[HSE06] interstitial hydrogen in amorphous indium gallium zinc oxide (In:Ga:Zn = 5:1:6), 162-atom sample no. 6 (remark: a learned potential made the glass; not checked against measurements; the RPA puts such levels lower in energy): transition level below conduction band (+1/-1, between each charge's most stable site, counting only the hydride at -1) = -0.95 eV, transition level below conduction band (+1/-1, between each charge's most stable site) = -0.75 eV
[DD-PBE0] nitrogen substituting for oxygen in amorphous InGaZnO4 with a low density of 5.24 g/cm³, at an O site originally bonded to Ga at 1.82 Å, Zn at 1.90 Å, In at 2.11 Å (remark: a learned potential made the glass; not checked against measurements, and a related check on crystals missed; one site in one model; includes a lasting rearrangement of the glass): transition level below conduction band (+1/-1) = 1.76 eV, transition level above valence band (+1/-1) = 2.16 eV
[r2SCAN] N dopant at the O site of amorphous In-Ga-O with cation ratio In:Ga = 2:1, at an O site originally bonded to Ga at 1.92 Å, Ga at 1.94 Å, In at 2.06 Å (remark: a learned potential made the glass; not checked against measurements, and a related check on crystals missed; a single hole may be bound too weakly; one site in one model; in a larger cell the conduction band may take its electrons): transition level below conduction band (0/-1) = -0.07 eV, transition level above valence band (0/-1) = 1.49 eV
[r2SCAN] substitutional chlorine impurity (Cl_O) in amorphous In-Ga-Zn-O of composition In:Ga:Zn = 2:1:2, at an O site originally bonded to Zn at 1.88 Å, Ga at 2.07 Å, In at 2.16 Å, In at 2.34 Å (remark: a learned potential made the glass; not checked against measurements; one site in one model; in a larger cell the conduction band may take its electrons): transition level below conduction band (+1/-1) = -0.85 eV
[dielectric-dependent range-separated hybrid r2SCAN] freestanding monolayer h-BN with Cr substituted at the N site (remark: the conduction band edge is a weakly bound state; such values missed their lab check): transition level below conduction band (+2/+1) = 7.21 eV, transition level below conduction band (+1/0) = 4.75 eV, transition level below conduction band (0/-1) = 1.75 eV
[r2SCAN] substitutional nitrogen impurity (N_O) in amorphous In-Ga-Zn-O of composition In:Ga:Zn = 2:3:1, at an O site originally bonded to Ga at 1.94 Å, Ga at 2.06 Å, In at 2.23 Å, In at 2.37 Å (remark: a learned potential made the glass; not checked against measurements, and a related check on crystals missed; a single hole may be bound too weakly; one site in one model): transition level below conduction band (+1/0) = 0.17 eV, transition level below conduction band (0/-1) = 1.05 eV, transition level above valence band (+1/0) = 1.23 eV, transition level above valence band (0/-1) = 0.34 eV
[r2SCAN] interstitial H in amorphous In-Ga-Zn oxide (In:Ga:Zn = 3:2:1), 174-atom sample no. 4 (remark: a learned potential made the glass; not checked against measurements; the RPA puts such levels lower in energy; the trap may ionise in a larger cell): transition level below conduction band (+1/-1, between each charge's most stable site) = -0.88 eV
[HSE06] Cl on O's site in amorphous In-Zn oxide (In:Zn = 1:1), mean over sites (remark: a learned potential made the glass; not checked against measurements; some sites trap no further electrons; some of its traps are shallow in r2SCAN, and may ionise in a larger cell): transition level below conduction band (+1/-1) = -1.04 eV
[DD-PBE0] N on O's site in amorphous In-Ga oxide (In:Ga = 1:1), at an O site originally bonded to Ga at 1.88 Å, Ga at 1.90 Å, In at 2.18 Å (remark: a learned potential made the glass; not checked against measurements, and a related check on crystals missed; one site in one model; may include the glass's own relaxation): transition level below conduction band (+1/-1) = 1.02 eV, transition level above valence band (+1/-1) = 2.50 eV
[HSE06] substitutional nitrogen impurity (N_O) in amorphous In-Ga-Zn-O of composition In:Ga:Zn = 1:4:1, at an O site originally bonded to Ga at 1.85 Å, Ga at 1.90 Å, Ga at 2.13 Å, Zn at 2.20 Å (remark: a learned potential made the glass; not checked against measurements, and a related check on crystals missed; a single hole may be bound too weakly; one site in one model; includes a lasting rearrangement of the glass): transition level below conduction band (+1/0) = 0.59 eV, transition level above valence band (+1/0) = 2.28 eV
[HSE06 (relaxed in HSE06)] F dopant at the O site of amorphous Ga-Zn-O with cation ratio Ga:Zn = 1:5, mean over sites (remark: a learned potential made the glass; not checked against measurements; some of its traps are shallow in r2SCAN, and may ionise in a larger cell): transition level below conduction band (+1/-1) = -0.34 eV
[HSE06 (relaxed in HSE06)] two H at a single O vacancy site in amorphous In Zn oxide with In and Zn in the atomic ratio 1:5, mean over sites (remark: a learned potential made the glass; not checked against measurements; the RPA puts such levels lower in energy): transition level below conduction band (+2/0) = -0.52 eV, transition level below conduction band (+2/0, after any downhill hop at each charge) = -0.55 eV
[HSE06 (relaxed in HSE06)] N dopant at the O site of amorphous In-Zn-O with cation ratio In:Zn = 2:1, at an O site originally bonded to In at 2.05 Å, In at 2.11 Å, In at 2.13 Å (remark: a learned potential made the glass; not checked against measurements, and a related check on crystals missed; one site in one model): transition level below conduction band (+1/0) = 0.71 eV, transition level below conduction band (0/-1) = 0.39 eV, transition level above valence band (+1/-1) = 1.50 eV, transition level above valence band (+1/0) = 1.34 eV, transition level above valence band (0/-1) = 1.66 eV
[r2SCAN] a-Ga2O3 containing one V_O, mean over samples (remark: a learned potential made the glass; not checked against measurements; the RPA puts such levels lower in energy): transition level below conduction band (+2/0, between each charge's most stable site) = 0.09 eV
[DD-PBE0] a-In2O3:O_i, at a site where it rests at charge 0 as a peroxide ion, with O bonded to In at 2.13 Å, In at 2.32 Å, and O bonded to In at 2.18 Å, In at 2.20 Å, In at 2.47 Å (remark: a learned potential made the glass; not checked against measurements, and a related check on crystals missed; a single hole may be bound too weakly; one site in one model): transition level below conduction band (0/-1) = 1.37 eV, transition level below conduction band (-1/-2) = 1.12 eV, transition level above valence band (0/-1) = 1.18 eV, transition level above valence band (-1/-2) = 1.43 eV
[HSE06 (relaxed in HSE06)] interstitial oxygen in amorphous indium gallium zinc oxide (In:Ga:Zn = 1:1:2), at a site where it rests at charge 0 as a peroxide ion, with O bonded to Ga at 1.90 Å, In at 2.47 Å, and O bonded to Ga at 1.89 Å, Zn at 2.03 Å (remark: a learned potential made the glass; not checked against measurements, and a related check on crystals missed; one site in one model; a lower form of another sort isn't counted): transition level below conduction band (0/-1) = -0.02 eV, transition level above valence band (0/-1) = 2.62 eV